Calculated properties

r2SCAN+rVV10 gives Er_As in monoclinic As₂Te₃ (Wyckoff letter i, multiplicity 4, bonded to 6 Te, mean bond length 2.87 Å) (remark: this charge state isn't settled) a distance from the Er atom to its nearest neighbour, Te (charge 0) of 2.99 Å and a displacement of the Er atom from the lattice site (charge 0) of 0.13 Å.